Crystal  Space group  System  Functional  Remark  Result
Pt(MeCp)Me3 adsorbed on bare C54-TiSi2(001)  -  coverage 0.64 per nm², reacted: split into PtC3H9 (on Si and Ti) and C6H7 (on Ti), 5 Pt-C bonds opened  rev-vdW-DF2  not checked against measurements; the thin slab distorts; the surface is metastable, as it has a lower form; other products may be lower  ΔE$_{ads}$, reactive, from the gas phase (exothermic < 0) -4.88 eV
reaction Ti(HN(CH3)2)N* → TiN* + HN(CH3)2* on N/Ti-terminated TiN(100)  -  -  RPBE//rev-vdW-DF2  this method puts whole depositions too far uphill  surface reaction energy ΔE, each adsorbate in its own cell 0.66 eV
amorphous In-Ga-Zn-O (In:Ga:Zn = 3:2:1)  -  O atom (bonded to 3 In and 1 Ga; 2.97 Å from the defect) at an O vacancy holding one H (charge +1; as H on metal; the missing O was bonded to 2 In and 2 Ga; nearest metals In at 2.0 Å, Ga at 2.3 Å, In at 2.3 Å, Ga at 2.4 Å and In at 2.9 Å)  HSE06 on r²SCAN geometries  such values missed their lab check; a learned potential made the glass  ¹⁷O quadrupolar coupling constant C_Q 2.10 MHz
amorphous SiO$_2$ bearing 1.4 free OH groups per nm²  -  ligand transfer O* + Hhfac → O-H* + hfac*, which hands hfac to a top Si atom (originally bonded to 4 O), cell area 1.45 nm²  HSE06-D3(BJ)//r²SCAN+rVV10  not checked against measurements; a higher saddle may lie on the way; one patch of a glass that a learned potential made; other bonds change too; the barrier may be largely the molecule's release from another site; the site is in a strained three-membered ring; the surface is metastable, as it has a lower form  reverse activation barrier, E$_a$,rev 1.51 eV
elementary step IrCl(CO)$_3$* + AlH$_2$* → Ir(CO)$_3$* + AlH$_2$Cl* on Al/Ir-terminated IrAl(110)  -  -  optB88-vdW//rev-vdW-DF2  this method puts whole depositions too far uphill; a bond is so stretched that an adsorbate may be little more than its pieces  surface reaction energy ΔE, each adsorbate in its own cell -1.40 eV
interstitial N at the coincidence interface of tetragonal MoSi2(110) with two sheets of graphene  -  one solute in every 0.71 nm², 4:13 surface cells coincident, 13.9° twist, graphene lattice strained by 2.1% and 1.8%  RPBE+D4  the same calculation in r2SCAN missed its lab check; an idealized interface, with no sites tried inside the graphene  Rice-Wang embrittlement energy per solute atom, signed negative for embrittlers and positive for cohesion enhancers, solute ending up on the MoSi$_2$ fracture surface -0.24 eV
loss of one F atom from adsorbed SiF$_2$I to the surface, forming SiFI* and F*, on Si-terminated MoSi$_2$(112) in the tetragonal phase  -  -  optB88-vdW//rev-vdW-DF2  the same calculation in rev-vdW-DF2 missed its lab check; only an estimate, as no saddle converged  forward activation barrier from the adsorbed reactant 0.40 eV
gas-phase reaction GaMe2(NMe2) → GaHMe2 + MeN=CH2  -  -  CCSD(T)//PBE0-D3(BJ)  not checked against measurements  ΔH^‡(298 K), single step 165.6 kJ mol⁻¹
single In impurity atom in a bond-switched amorphous SiO$_2$ network at ordinary density  -  total charge +2, E$_F$ halfway between the band edges, sample mean over cells with the metal at each cell's lowest-energy site  HSE06 on r²SCAN geometries  not checked against measurements; the glass is a bond-switching model  solution energy relative to a free In atom 1.10 eV
beta-Si$_3$N$_4$  #176  C interstitial ($\mathrm{C_{i}}$), total magnetization (μB): 0 for q = +2, 1 for q = +1  HSE06 hybrid DFT  such barriers missed their lab check, and real ones can be far lower  classical hole capture barrier at charge +1 from the configuration coordinate diagram 0.01 eV; Marcus activation energy for hole capture by the defect in charge state +1 0.03 eV
gaseous Si(OH)2(OEt)  -  name: ethoxodihydroxosilicon  ωB97M-V without VV10//ωB97X-D3(BJ)  -  electric dipole moment 1.04 D
the gas-phase dissociative ionization e⁻ + GeH3Br → GeH2Br + H⁺ + 2 e⁻  -  -  B2GP-PLYP-D3(BJ)//ωB97X-D3(BJ)  not checked against measurements  thermochemical threshold E$_{th}$(0 K) 16.99 eV
amorphous In-Ga-Zn-O (In:Ga:Zn = 2:1:2)  -  O atom (bonded to 2 In and 1 Ga; 2.68 Å from the defect) at an O vacancy holding one H (charge -1; as H on metal; the missing O was bonded to 3 In and 1 Ga; nearest metals Ga at 1.6 Å, In at 2.2 Å, In at 2.4 Å, In at 2.5 Å and Ga at 3.4 Å)  HSE06 on r²SCAN geometries  such values missed their lab check; a learned potential made the glass; the structure isn't a minimum in HSE06; it may ionize in a larger cell; metals trap two of the electrons, and in HSE06 such forms are almost never as stable as charge +1  ¹⁷O quadrupolar coupling constant C_Q 5.61 MHz
RhSi  #62  free-standing (001) nanofilm (thickness 0.64 nm), slab of 8 atomic planes cleaved to leave Si 0.93 Å above the underlying Rh plane on each face, conduction along [100] at 300 K  PBEsol on rescaled r²SCAN geometries  not checked against measurements  G$_{ball}$/W 2.68 G₀/nm; ballistic conductance per unit cross-sectional area 0.327 ×10¹⁵ S/m²; ballistic conductance per area normalized to the bulk value 2.74; ratio of electrical conductivity to that of the bulk for a common constant relaxation time 4.41
PtSi  #62  slip along [100] on the (010) plane, slip between adjacent atomic layers 1.80 Å apart, cell setting with b < a < c  LDA on r²SCAN geometries  not checked against measurements  unstable stacking energy, atoms relaxed only perpendicular to the fault plane 1876 mJ/m²
Ta  Im-3m  In on Ta's site  DFT (PBEsol)  this method missed its lab check  relaxation volume 2.9 Å3; strain derivative of the formation energy under tensile biaxial strain in the (110) plane -36 meV/%; ∂E$_{form}$/∂ε for [100] uniaxial loading with free lateral relaxation, tensile strain positive -10 meV/%
cubic BAs  F-43m  Co on B's site, charge -1, 3 unpaired electrons, no free-carrier scattering, 1e20 defects/cm³  HSE06 (partly with r²SCAN force constants) + T-matrix and Boltzmann transport  the same calculation in r2SCAN missed its lab check on dopants that give free carriers; leaves out scattering by the defect's spin or reorientation; from a small supercell, whose images affect the defect strongly  phonon thermal conductivity at 300 K with the defect's mass mismatch but unchanged force constants 324 W/m-K; κ$_L$ (300 K, defect IFC perturbation only) 193 W/m-K
W  Im-3m  Bi on W's site at the coherent twin boundary on (112)  r2SCAN meta-GGA  -  Bader charge of Bi at the site nearest the fault plane -0.24 e; shortest interatomic distance from Bi at the site adjacent to the fault plane (closest site) 2.834 Å; net atomic charge of Bi from Bader analysis, far from the fault -0.24 e; distance between Bi and its closest neighboring atom, far from the fault 2.825 Å; defect relaxation volume away from the fault, in the bulk-like region 6.3 Å3
the second transition state in the aqueous cleavage of the Si-Si bond of SiH2(OH)-SiF3 (a cluster model of silicon) by HF  -  3 further explicit waters, etchant at 1 mol/L, associative path; at this point: Si-Si breaks  B3LYP-D4/C-PCM  -  Si–Si_LG distance (LG: leaving group) 3.183 Å; imaginary frequency magnitude 54 cm-1
Si  -  substitutional Pb atom ($\mathrm{Pb_{Si}}$)  DD-RSH-CAM  a further charge may be stable  stable dopant charge state q (the only one) 0.00 e
gas-phase ligand exchange Ru(Me-amd)2(CO)2 + Si2H6 → RuH(Me-amd)(CO)2 + CH3NC(CH3)N(CH3)SiH2SiH3  -  Me-amd: N,N'-dimethylacetamidinate  PBE0-D3(BJ)//ωB97X-D3(BJ) (ωB97X-V for some structures)  not checked against measurements  ΔH$_{rxn}$ at 298 K 7.5 kJ mol⁻¹
amorphous In-Ga-Zn-O (In:Ga:Zn = 4:2:3)  -  O atom (bonded to 4 In; 3.84 Å from the defect) at interstitial H (charge -1; as a hydroxyl; nearest metals Zn at 2.4 Å, In at 2.6 Å, In at 2.6 Å, In at 3.0 Å and In at 3.0 Å)  HSE06 on r²SCAN geometries  such values missed their lab check; a learned potential made the glass; it may ionize in a larger cell; metals trap two of the electrons, and in HSE06 such forms are almost never as stable as charge +1; includes a lasting rearrangement of the glass  ¹⁷O quadrupolar coupling constant C_Q 2.66 MHz
amorphous oxide of In and Ga in the atomic ratio 2:1  -  nearest metal to an H on metal at interstitial H (charge -1)  HSE06 ΔSCF on r²SCAN geometries  not checked against measurements; a learned potential made the glass; without the cell's charged background, about 0.2 eV higher per unit of positive charge; some sites include a lasting rearrangement of the glass; most sites probably have a lower form  In 3d BE shift vs. the defect-free film's In mean (average of 6 In sites) -0.12 eV; In 3d CLS (min. of 6 In sites, site BE minus average In BE in the defect-free film) -0.72 eV; ΔBE(In 3d) relative to the In mean in the defect-free film (max of 6 In sites) 0.51 eV
bare amorphous Al2O3  -  reaction aniline → NHPh* + H* (by N-H scission), 1.11 nm² cell  optB88-vdW//r²SCAN+rVV10  r2SCAN+rVV10 missed its lab check on barriers; one patch of a glass that a learned potential made  ΔE‡ (from the adsorbed state) 0.99 eV; transition-state energy referenced to the reactants at infinite separation -0.83 eV
Cl_O in the TaN(001)/a-HfO$_2$/TaN(001) stack  -  distance to the outermost electrode plane 2.0 Å, interface 1, neighbours: 3 Hf, 1 Ta, sheet density 8.0×10¹³ cm⁻²  r2SCAN meta-GGA  one site in one model  number of electrons donated to the metal gate by the defect, Bader partitioning 0.33; length of the shortest bond formed by the Cl atom, with Ta 2.46 Å; charge state of the Cl atom by Bader charge partitioning -0.73 e
neutral F atom interacting with a neutral Co atom in vacuum  -  lowest electronic state found, classical scattering, repulsive part of the potential, vs. center-of-mass energy  scalar-relativistic CCSD(T)  not checked against measurements  σ$_m$ at 100 eV 2.22 Å²; σ$_m$ at 300 eV 1.26 Å²; σ$_m$ at 1000 eV 0.624 Å²; σ$_m$ at 3000 eV 0.283 Å²
the reaction CH3CN* → CH2CN* + H* on Si-terminated CoSi2(111)  -  -  RPBE//rev-vdW-DF2  -  forward activation barrier from the adsorbed reactant 1.59 eV; transition-state energy relative to the gas-phase reactant 1.19 eV
amorphous In-Ga-Zn-O (In:Ga:Zn = 2:2:1)  -  O atom (bonded to 3 Zn at 1.85 to 1.93 Å), pristine, quenched model 3  LAK on r²SCAN geometries  such values missed their lab check; a learned potential made the glass  ¹⁷O quadrupolar coupling constant C_Q -4.46 MHz
Co thermal ALD on Co(0001) with Co(CO)$_3$(NO) as the precursor and HCHO as the co-reactant  -  doses: 10 Pa for 2 s then 100 Pa for 10 s, with 5 s purges  a mean-field microkinetic model on optB88-vdW//rev-vdW-DF2 (worse than guessing on published processes)  this model missed its lab check; the model has no sink for the precursor's carbon, so any that stays limits growth; saturation is unsure, as dense layers rebuild the surface; no growth of Co, with solid CoN (which is unstable to its elements at 300 °C, and so stands for an impure film) favoured; that may be false, as this functional puts deposition too far uphill  net Co growth per cycle at 100 °C 0.00 atoms/nm²
amorphous In-Ga-Zn-O (In:Ga:Zn = 1:1:2)  -  In atom (bonded to 5 O at 2.06 to 2.34 Å), pristine, quenched model 5  LAK on r²SCAN geometries  such values missed their lab check, which had only other elements; a learned potential made the glass  ¹¹⁵In C_Q -172 MHz
reaction Ru(EtCp)2* → Ru(cyclo[C(CHCH3)CHCHCHCH])(EtCp)* + H* on Ru(0001) precovered with 10.1 H per nm²  -  A = 1.59 nm²  harmonic transition-state theory on RPBE//rev-vdW-DF2  the search may have missed a lower arrangement of the layer; may be too fast, as any rise to the separated fragments isn't counted; the reactant is unbound in this method, so this means little  log10 of the forward rate coefficient in s⁻¹ at 200 °C 5.4; log10 of the forward rate coefficient in s⁻¹ at 300 °C 6.8; log10 of the forward rate coefficient in s⁻¹ at 400 °C 7.7
AlN(0001), with NH2 on three in four of the top Al atoms and NH3 on the rest, carrying the product of Mo(CO)6 → Mo(CO)5* + CO  -  reaction Mo(CO)5* + H2 → Mo(CO)4(H2)* + CO, lateral cell area 1.00 nm², under 10 Pa of gas  transition-state theory on ωB97M-V//r²SCAN+rVV10  not checked against measurements; a lower path may exist; the ligand could probably leave far faster unaided; the polar slab has an unscreened field; the saddle may be that of another motion  lg(k/s⁻¹) for the reaction starting from the adsorbed state, 250 °C 2.3